[RPBE] Rh self-diffusion along the Σ7 (321)[-111] symmetric tilt grain boundary in fcc Rh (remark: the same calculation in r2SCAN missed its lab check): vacancy formation energy E_v^f (Rh) = 0.96 eV, Rh self-interstitial formation energy = 1.58 eV
[LAK on r2SCAN geometries] c-Si (Fd-3m) at a substitutional Ge doping level of 2.3×10²⁰ cm⁻³ (atomic fraction 0.463%), periodic array of neutral dopants, at the undoped r2SCAN lattice, no spin-orbit coupling (remark: not checked against measurements; the relaxation didn't fully converge): free-carrier-to-dopant ratio n_free/N_dop (carriers in host bands) = 0.00
[r2SCAN+rVV10] single Ta atom on freestanding h-BN monolayer with a 21.8° tilt grain boundary of pentagon-heptagon (5-7) pairs containing N-N bonds, at its deepest site: z (mid-plane of the sheet = 0) = 1.29 angstrom, Ta Bader charge = 1.80 e, Hirshfeld magnetic moment of Ta = 0.92 μB, net magnetic moment (spin) = 1 μB, nearest-neighbor Ta–N distance = 1.94 angstrom, nearest-neighbor Ta–B distance = 2.22 angstrom
[B2GP-PLYP-D3(BJ)//ωB97X-D3(BJ)] dissociative electron capture by gaseous LaCl2(NCO) to give LaCl(NCO)⁻ and atomic chlorine (remark: not checked against measurements): 0 K thermochemical threshold energy = 3.91 eV
[rev-vdW-DF2] the reaction Mo(HF)NF* → MoNF* + HF* on Mo/N-terminated β-Mo2N(001) (remark: this method puts whole depositions too far uphill): Δ_rE for separately adsorbed species = -0.29 eV
[DD-RSH-CAM] tetragonal perovskite BaTiO3, Zn interstitial (remark: the perfect host is probably unstable at 0 K): distance between Zn and its nearest neighbor O in the +2 charge state = 1.95 angstrom, distance between Zn and its nearest neighbor O in the +1 charge state = 1.94 angstrom
[RPBE//rev-vdW-DF2] the reaction cyclo[CCHCH2CHCHCH]* → cyclo[CCHCHCHCHCH]* + H* on Co(0001) (remark: not checked against measurements): Δ_rE for separately adsorbed species = -0.34 eV
[r2SCAN with spin–orbit coupling] orthorhombic YPdZn [Pnma, No. 62], r2SCAN structure, axes b < a < c: ballistic conductance per unit area across the (001) plane = 0.276 ×10¹⁵ S/m², ballistic conductance per unit area across the (100) plane = 0.436 ×10¹⁵ S/m², ballistic conductance per unit area across the (010) plane = 0.594 ×10¹⁵ S/m², ballistic conductance per unit area across the (110) plane = 0.597 ×10¹⁵ S/m², ballistic conductance per unit area across the (101) plane = 0.378 ×10¹⁵ S/m², ballistic conductance per unit area across the (011) plane = 0.542 ×10¹⁵ S/m²
[ωB97M-V without VV10//ωB97X-D3(BJ)] gaseous SiF3(OH), name: trifluoro(hydroxy)silane: μ = 2.12 D
[HSE06-D3(BJ)//r2SCAN+rVV10] amorphous SiO2 with 4.1 OH per nm², etch step (*O)2SiF(OH) + HF(g) + NH3(g) → (*O)SiF2(OH) + *OH + NH3(g) (HF breaking the Si-O back bond, with NH3 as the proton's relay), at a site where one Si atom starts bonded to F at 1.59, O at 1.59, O at 1.61, O at 1.63 Å, 1.45 nm² cell (remark: not checked against measurements; one patch of a glass that a learned potential made; one site of one small amorphous model; the reference surface relaxed to a lower form; the surface is metastable, as it has a lower form): ΔE_co-ads of the two molecules prior to reaction (negative means binding) = -1.46 eV, reaction energy ΔE = E(separated products) − E(separated reactants) = -0.28 eV, reaction energy from the separated reactants to the separated products, at the best site found = -0.62 eV, energy of the adsorbed products relative to the separated reactants, before desorption = -1.05 eV
[RPBE on r2SCAN geometries] tetragonal WSi2 [I4/mmm, No. 139], Mo-on-Si substitution (remark: not checked against measurements; may not be converged with the cell's size): heat of solution of molybdenum (references: bulk Mo and bulk Si) = 3.41 eV
[r²SCAN] amorphous-phase InGaZnO4, In atom (with a share of the trapped electrons; neighbours O at 2.14, 2.17, 2.18 and 2.23 Å; nearest metal In at 2.70 Å; 1.75 Å from the defect) at an O vacancy (charge 0; the missing O was bonded to 2 In and 1 Zn; nearest metals In at 1.8 Å, In at 1.8 Å, Zn at 2.9 Å, Zn at 3.4 Å and Ga at 3.6 Å) (remark: such values missed their lab check, which had only other elements; a learned potential made the glass): ¹¹⁵In quadrupolar coupling constant C_Q = -153 MHz, electric-field-gradient (EFG) asymmetry η = 0.51
[ωB97M-V//ωB97X-D3(BJ)] Cl⁺ fragment ion production via e⁻ + NbCl5(NH3) → NbCl4(NH3) + Cl⁺ + 2e⁻ in the gas phase (remark: not checked against measurements): 0 K thermochemical threshold energy = 15.79 eV
[r²SCAN] near-interfacial H_i defect in an a-HfO2/a-InGaZn4O7 stack, 1.1 Å into the amorphous InGaZn4O7 from interface 1, bonded to 1 O at charge +1, bonded to 1 Hf + 1 Zn at charge -1 (remark: one site in one model; shallow levels aren't counted): equilibrium charge state over the entire bandgap of amorphous InGaZn4O7 = 1 e
[PBEsol + non-self-consistent spin-orbit coupling on rescaled r2SCAN geometries] IrAl [Pm-3m], free-standing 1.06 nm thick (110) film, 5 atomic layers, with 7.9 F atoms/nm² adsorbed in an ordered layer on the top face, 300 K, current along [1-10] (remark: not checked against measurements): Sharvin conductance per width G_Sh/W at a Fermi-level offset of -0.2 eV = 5.37 G₀/nm, Sharvin conductance per width G_Sh/W at a Fermi-level offset of -0.1 eV = 5.11 G₀/nm, Sharvin conductance per width G_Sh/W at a Fermi-level offset of +0.1 eV = 4.47 G₀/nm, Sharvin conductance per width G_Sh/W at a Fermi-level offset of +0.2 eV = 3.90 G₀/nm
[rev-vdW-DF2] ligand dissociation Al(CH3CH(CH2)CH3)2F(ad) → Al(CH3CH(CH2)CH3)F(ad) + CH3CH(CH2)CH3(ad) on Al3Ti(110) (Al-terminated) (remark: this method missed its lab check): activation energy from the adsorbed reactant = 0.23 eV, apparent activation barrier, referenced to the gas-phase reactant = -1.36 eV
[r2SCAN+rVV10] mixed H/F-terminated Si(110), made from the one-H-per-top-Si-atom surface by replacing 0.8 H per nm² with F, 1.25 nm² cell (remark: from a provisional projection): mean ICOHP in the starting surface of the silicon–silicon back bonds that remain intact, surface Si subsequently bonded to 1 added F = -5.56 eV, average back-bond ICOHP to Si after surface modification (unbroken bonds, surface Si with 1 added F) = -5.70 eV
[rev-vdW-DF2] BCl3 on the clean Ta-terminated (0001) surface of θ-TaN, coverage 1.12 per nm², intact (remark: the surface is metastable, as it has a lower form; at best metastable, as a reacted form is lower in r2SCAN+rVV10): shortest interfacial Cl-Ta bond, adsorbate Cl to substrate Ta = 2.55 angstrom
[r2SCAN-D4/SMD//B3LYP-D4] aqueous-phase reaction of H2O with SiH2(OH)-Si(OH)3 (Si cluster model) that breaks the Si-Si bond, 3 further explicit waters, in pure water, an alternative to the lowest path found, associative path (remark: this method missed its lab check): Gibbs free energy of activation ΔG‡ at 25 °C for the greatest climb from the reactants or any previously reached minimum = 121.0 kJ/mol
[r²SCAN] amorphous In-Ga-Zn oxide (In:Ga:Zn = 1:4:1), O atom (bonded to 3 Ga; 1.62 Å from the defect) at interstitial H (charge +1; as a hydroxyl; nearest metals Ga at 2.4 Å, Ga at 2.6 Å, In at 2.6 Å, Ga at 2.8 Å and Ga at 2.9 Å) (remark: not checked against measurements; a learned potential made the glass; includes a lasting rearrangement of the glass; without the cell's charged background, about 0.2 eV higher per unit of positive charge; with the core hole its sign may differ): initial-state contribution to the O 1s binding energy shift from the average over O atoms in the defect-free film = 0.53 eV, initial-state ΔBE(O 1s) vs. the same atom without the defect = 0.30 eV
[BEEF-vdW on rescaled rev-vdW-DF2 geometries] Hf in place of one Si atom 2.1 Å below the Ru/Si-terminated CsCl-type RuSi(110) surface (remark: the same calculation in rev-vdW-DF2 missed its lab check on pure metals): substitution energy E_sub (Hf on the Si site, elemental solid reference states) = -0.47 eV, segregation energy relative to the equivalent site 4.2 Å below the surface (negative if this site is favored) = -0.13 eV
[HSE06 on r2SCAN geometries] amorphous oxide with a metal composition of In:Ga:Zn = 5:1:3, O atom (bonded to 1 In, 1 Ga and 2 Zn at 1.84 to 2.12 Å), defect-free, quenched sample 4 (remark: such values missed their lab check; a learned potential made the glass): ¹⁷O QCC (C_Q) = -2.66 MHz
[scalar-relativistic r2SCAN] isolated Mg⁰–Te⁰ atom pair, lowest electronic state found, relative to the separate atoms (remark: not checked against measurements; the basis may hold a barely bound electron too tightly): interaction energy at a separation of 0.4 Å = 2232.8 eV
[r²SCAN] amorphous In-Zn oxide (In:Zn = 1:1), H atom (neighbours Zn at 1.83 Å (which has 4 O), In at 1.95 Å (5 O), In at 2.00 Å (5 O); nearest O at 2.36 and 2.37 Å) at an O vacancy holding one H (charge -1; as H on metal; the missing O was bonded to 3 In and 1 Zn; nearest metals In at 1.7 Å, In at 2.3 Å, In at 2.5 Å, In at 2.5 Å and Zn at 3.5 Å) (remark: such values missed their lab check, which had only other elements; a learned potential made the glass; it may ionize in a larger cell; metals trap two of the electrons, and in HSE06 such forms are almost never as stable as charge +1): C_Q(²H) = -0.039 MHz, electric-field-gradient (EFG) asymmetry η = 0.67